At the PBEsol level, rhombohedral Pb6HgSe3Te4 (space group R3m, #160) shows a volume of 39.9 Å³ per atom.
At the PBEsol level, Li2MgGa (space group Fm-3m) shows a DOS within ~0.2 eV of EF of 0.302 states/eV per atom, a mean Fermi velocity ⟨vF⟩ of 9.518 10⁵ m/s, a polycrystalline shear modulus in the Voigt-Reuss-Hill approximation of 23.40 GPa, a Hill Young's modulus EH of 57.28 GPa, an elastic stiffness constant C11 of 45.20 GPa and an elastic stiffness constant C12 of 29.31 GPa.
At the r2SCAN+rVV10 level, tetragonal Ta4CN (space group I-4m2, #119) (remark: doubtful: it includes the strain energy of another functional's geometry) shows a heat of formation of -0.72 eV atom⁻¹.
At the SCAN+rVV10 level, AlB6N4P3 (space group R3m) (-1.5% biaxial strain in the (0001) plane) shows a calculated energy band gap of 0.00 eV.
At the PBEsol level, orthorhombic Au-Ag-Al compound Au2AgAl (space group Cmmm, #65) shows a volume of 16.4 Å³ per atom.
According to DD-r2SCANH, rhombohedral silver(I) iodate (space group R3m, #160) has a calculated energy band gap of 4.42 eV. Experiment gives AgIO3 (Pca21) a band gap of 3.4 eV (approximate value).
According to r2SCAN, hexagonal Sr-Al-Sn compound SrAlSn (space group P-6m2, #187) has a DOS within ~0.2 eV of EF of 0.361 states/eV per atom and a mean Fermi velocity ⟨vF⟩ of 6.715 10⁵ m/s.
At the PBEsol level, SrMg7O8 (space group P3m1) shows a volume of 12.9 Å³ per atom.